Calculated properties

DFT (PBEsol) gives MoW (Imma) (-2.4% uniaxial deformation along [010]) a distance from W to its farthest first-shell neighbor of 2.744 angstrom and a mean transverse strain ε_trans of 0.777 %.